DFT results

| Formula | System | Theory | Remark | Result |
|---|---|---|---|---|
| reaction Ir(MeCp)(chd)* → Ir(chd)* + (MeCp)* on Ir(111) precovered with 7.4 O per nm² | 1.61 nm² cell, chd: 1,3-cyclohexadiene | rev-vdW-DF2 | this method missed its lab check on clean surfaces' barriers; the path may rise further; any barrier to entering the layer is left out; only an estimate, as no saddle converged | E_TS relative to the gas-phase reactant -0.14 eV |
| CH3CH(CH3)OH* → CH3CH(CH2)OH* + H* on Mo(110) precovered with 10.7 F/nm² | periodic surface cell of 1.12 square nanometres | RPBE//rev-vdW-DF2 | the layer has a lower arrangement that the search missed; the layer rearranges into a higher form than its reference, and a lower one may exist; any barrier to entering the layer is left out | E_TS relative to the gas-phase reactant 1.09 eV |
| the reaction HI* → H* + I* on Ru(0001) precovered with 6.9 CH3 per nm² | 1.02 nm² cell | RPBE//rev-vdW-DF2 | the saddle has no imaginary mode on a rigid slab; any barrier to entering the layer is left out; the saddle is mainly another motion than the bond's breaking | E_TS relative to the gas-phase reactant 0.81 eV |
| SiH4* dissociation into SiH3* and H* on Si-terminated TaSi2(10-12) with 9.2 preadsorbed Cl atoms per nm² | periodic surface cell of 1.53 square nanometres | r2SCAN+rVV10//rev-vdW-DF2 | the same calculation in rev-vdW-DF2 missed its lab check on clean surfaces' barriers; the layer has a lower arrangement that the search missed; the surface itself rearranges; the layer rearranges into a higher form than its reference, and a lower one may exist; may include a further rebuilding of the surface; the layer is metastable | E_TS relative to the gas-phase reactant 0.74 eV |
| reaction Ni(Me-amd)2* → Ni(CH3NC(CH3)NCH2)(Me-amd)* + H* on Ni/Si-terminated NiSi(111) precovered with 2.6 Si per nm² | 1.54 nm² cell, Me-amd: N,N'-dimethylacetamidinate | r2SCAN+rVV10//rev-vdW-DF2 | the same calculation in rev-vdW-DF2 missed its lab check on clean surfaces' barriers; the saddle has no imaginary mode on a rigid slab; DFT didn't follow the whole path | E_TS relative to the gas-phase reactant -1.46 eV |
| reaction Cu(hfac)(cod)* → Cu(cyclo[CH2CH2CHCHCH2CHCHCH])(hfac)* + H* on Al-terminated θ-CuAl2(001) precovered with 13.7 H per nm² | 1.83 nm² cell, cod: 1,5-cyclooctadiene, hfac: hexafluoroacetylacetonate | RPBE//rev-vdW-DF2 | the surface itself rearranges; the layer rearranges into a higher form than its reference, and a lower one may exist; may include a further rebuilding of the surface; any barrier to entering the layer is left out | E_TS relative to the gas-phase reactant 1.55 eV |
| TiSi2(111) surface reaction SiHCl3* → SiCl3* + H* (C54 structure, Si-terminated slab, 8.8 at./nm² of preadsorbed Br) | periodic surface cell of 1.36 square nanometres | RPBE//rev-vdW-DF2 | the layer has a lower arrangement that the search missed; the surface itself rearranges; the search may have missed a lower arrangement of the layer; may include a further rebuilding of the surface; the layer is metastable | E_TS relative to the gas-phase reactant 2.42 eV |
| reaction Zr(CH3)2Cp2* → Zr(CH3)2(Cp)* + (Cp)* on Al-terminated D023-ZrAl3(110) | - | RPBE//rev-vdW-DF2 | the barrier may be far too high, as the path may not begin at the reactant's lowest pose; the saddle is mainly another motion than the bond's breaking | E_TS relative to the gas-phase reactant 1.93 eV |
| reaction SiH4* → SiH3* + H* on Ru/Si-terminated CsCl-type RuSi(110) precovered with 13.4 O per nm² | periodic surface cell of 0.97 square nanometres | optB88-vdW//rev-vdW-DF2 | the same calculation in rev-vdW-DF2 missed its lab check on clean surfaces' barriers; the layer has a lower arrangement that the search missed; the surface itself rearranges; counts from the reactant's rearranged layer; the top may be too high, as its layer is in a higher form than the reactant's; may include a further rebuilding of the surface; DFT didn't follow the whole path; an earlier saddle may be higher | E_TS relative to the gas-phase reactant 0.36 eV |
| SiH3N(CH3)2* dissociation into SiH2N(CH3)2* and H* on Si-terminated NbSi2(10-12) with 16.3 preadsorbed F atoms per nm² | periodic surface cell of 1.53 square nanometres | rev-vdW-DF2 | this method missed its lab check on clean surfaces' barriers; the layer has a lower arrangement that the search missed; the surface itself rearranges; the layer rearranges into a higher form than its reference, and a lower one may exist; may include a further rebuilding of the surface | E_TS relative to the gas-phase reactant 0.40 eV |
| reaction SiH3CH3* → CH3* + SiH3* on Si-terminated PtSi(011) (axes b < a < c) precovered with 15.8 Si per nm² | periodic surface cell of 1.58 square nanometres | RPBE//rev-vdW-DF2 | the search may have missed a lower arrangement of the layer | E_TS relative to the gas-phase reactant 2.13 eV |
| RhCl(CO)2* → Rh(CO)2* + Cl* on Rh(111) precovered with 15.9 Zn/nm² | periodic surface cell of 1.01 square nanometres | rev-vdW-DF2 | this method missed its lab check on clean surfaces' barriers | E_TS relative to the gas-phase reactant -2.12 eV; ΔE_TS relative to the clean surface (gas-phase reference for both) 1.22 eV |
| reaction MoBr4* → MoBr3* + Br* on Si-terminated tetragonal MoSi2(112) precovered with 6.5 CH3 per nm² | periodic surface cell of 1.24 square nanometres | optB88-vdW//rev-vdW-DF2 | the same calculation in rev-vdW-DF2 missed its lab check on clean surfaces' barriers; the layer has a lower arrangement that the search missed; the surface itself rearranges; the layer rearranges into a higher form than its reference, and a lower one may exist; may include a further rebuilding of the surface | E_TS relative to the gas-phase reactant 0.64 eV |
| reaction Ru(C6H6)(chd)* → Ru(chd)* + C6H6* on Al-terminated RuAl(100) precovered with 16.1 H per nm² | 1.61 nm² cell, chd: 1,3-cyclohexadiene | RPBE//rev-vdW-DF2 | any barrier to entering the layer is left out; DFT didn't follow the whole path | E_TS relative to the gas-phase reactant 1.19 eV |
| surface reaction Si3H8(a) → SiH3SiH2(a) + SiH3(a) on Si-terminated CoSi2(111) with Cl preadsorbed at 9.0 atoms nm⁻² | periodic surface cell of 1.12 square nanometres | RPBE//rev-vdW-DF2 | the surface itself rearranges; may include a further rebuilding of the surface; only an estimate, as no saddle converged; the top lies below the separated reactants or products | E_TS relative to the gas-phase reactant 3.06 eV |
| SiH3N(CH3)2* scission to SiH2N(CH3)2* + H* on Si-terminated IrSi (011) (axis convention b < a < c) precovered by 7.6 Cl nm⁻² | periodic surface cell of 1.57 square nanometres | r2SCAN+rVV10//rev-vdW-DF2 | the same calculation in rev-vdW-DF2 missed its lab check on clean surfaces' barriers; the layer rearranges into a higher form than its reference, and a lower one may exist; any barrier to entering the layer is left out | E_TS relative to the gas-phase reactant -0.06 eV |
| the reaction SiCl4* → SiCl3* + Cl* on Co/Si-terminated CoSi(100) precovered with 0.6 iPr-dad per nm² | 1.56 nm² cell, iPr-dad: 1,4-diisopropyl-1,4-diazabutadiene | r2SCAN+rVV10//rev-vdW-DF2 | the same calculation in rev-vdW-DF2 missed its lab check on clean surfaces' barriers; any barrier to entering the layer is left out; DFT didn't follow the whole path; the slab's lower magnetic state isn't used | E_TS relative to the gas-phase reactant -0.47 eV |
| reaction Al(CH3CH(CH2)CH3)3* → Al(CH3CH(CH2)CH3)2* + CH3CH(CH2)CH3* on Al/Ni-terminated NiAl(110) precovered with 2.4 Me-amd per nm² | 1.64 nm² cell, Me-amd: N,N'-dimethylacetamidinate | optB88-vdW//rev-vdW-DF2 | the same calculation in rev-vdW-DF2 missed its lab check on clean surfaces' barriers; the layer rearranges into a higher form than its reference, and a lower one may exist; any barrier to entering the layer is left out | E_TS relative to the gas-phase reactant -0.23 eV |
| reaction WCl6* → WCl5* + Cl* on Si-terminated tetragonal WSi2(112) precovered with 3.2 N(CH3)2 per nm² | periodic surface cell of 1.24 square nanometres | optB88-vdW//rev-vdW-DF2 | the same calculation in rev-vdW-DF2 missed its lab check on clean surfaces' barriers; any barrier to entering the layer is left out | E_TS relative to the gas-phase reactant -2.34 eV |
| dissociation of adsorbed RhF6 into adsorbed RhF5 and adsorbed F on the Si-terminated (011) surface of MnP-type RhSi (b < a < c setting) precovered with 20.2 Rh per nm² | periodic surface cell of 1.58 square nanometres | RPBE//rev-vdW-DF2 | - | E_TS relative to the gas-phase reactant -4.03 eV; ΔE_TS relative to the clean surface (gas-phase reference for both) 1.17 eV |
| the reaction AlH(CH3)2* → AlH(CH3)* + CH3* on Al-terminated Al3Ti(110) precovered with 6.4 I per nm² | 1.4 nm² cell | rev-vdW-DF2 | this method missed its lab check on clean surfaces' barriers; the layer has a lower arrangement that the search missed; the surface itself rearranges; counts from the reactant's rearranged layer; any barrier to entering the layer is left out | E_TS relative to the gas-phase reactant -0.42 eV |
| the reaction Sc(Me-amd)Cp2* → Sc(CH3NC(CH3)NCH2)Cp2* + H* on Sc/Si-terminated ScSi(010) (axes c < a < b) | Me-amd: N,N'-dimethylacetamidinate | rev-vdW-DF2 | this method missed its lab check; further bonds break past the saddle | E_TS relative to the gas-phase reactant -1.58 eV |
| IrCl(CO)3* → Ir(CO)3* + Cl* on Al/Ir-terminated IrAl(110) with 3.9 preadsorbed C2H5 per nm² | periodic surface cell of 1.02 square nanometres | rev-vdW-DF2 | this method missed its lab check on clean surfaces' barriers; the saddle has no imaginary mode on a rigid slab; any barrier to entering the layer is left out | E_TS relative to the gas-phase reactant -2.58 eV |